First-principles data

At the r²SCAN level, a (0 1 0)-oriented WGeSi surface in No. 63 (film thickness 4.0 Å) shows a workfunction of 4.53 eV. At the GGA-PBE level, a (1 0 0)-oriented MnP-type zirconium monotelluride surface (film thickness 14.8 Å) shows a workfunction of 4.51 eV. At the r²SCAN level, a (10-10)-oriented HfNbAlC surface in No. 164 (film thickness 5.5 Å) shows a workfunction of 4.31 eV. According to GGA-PBEsol, the (101) surface of Zr2Si in I4/mcm (10.3 Å film) has a workfunction of 3.40 eV. At the GGA-PBEsol level, a thin (100)-oriented layer of tin antimonide (SnSb) (thickness ≈ 15 Å, Si substituted for the outermost Sn) shows a workfunction of 4.48 eV. At the r2SCAN+rVV10 level, a (1 0 0)-oriented TaSiAs surface in No. 129 (film thickness 5.2 Å) shows a workfunction of 4.82 eV. At the GGA-PBEsol level, the (001) surface of fcc Ir in Fm-3m (9.6 Å film) shows a workfunction of 5.69 eV. In experiments on it, the work function is 5.67 eV (fcc, single crystal, (001) face). According to DFT-LDA, a sheet of TaWSe4 in Pmmn (1 layer) has a workfunction of 5.56 eV.